Simulation summary

When a Bi_{Sc} center in ordered Sc0.125Al0.875N in Cm, No. 8 (an ordered alloy) is calculated with HSE06, the minimum Bi–N interatomic distance in charge state +2 is 2.05 angstrom, the displacement of Bi from the lattice site in charge state +2 is 0.03 angstrom, the minimum Bi–N interatomic distance in charge state +1 is 2.14 angstrom, the displacement of Bi from the lattice site in charge state +1 is 0.07 angstrom, the minimum Bi–N interatomic distance in charge state 0 is 2.17 angstrom and the displacement of Bi from the lattice site in charge state 0 is 0.16 angstrom.

We ran HSE06 on a Bi_{B} center in Al7BN8 in Cm, No. 8 (an ordered alloy) (remark: this charge state isn't settled) and found that its minimum Bi–N interatomic distance in charge state +2 is 2.08 angstrom, its displacement of Bi from the lattice site in charge state +2 is 0.08 angstrom, its minimum Bi–N interatomic distance in charge state +1 is 2.18 angstrom, its displacement of Bi from the lattice site in charge state +1 is 0.11 angstrom, its minimum Bi–N interatomic distance in charge state 0 is 2.24 angstrom and its displacement of Bi from the lattice site in charge state 0 is 0.12 angstrom.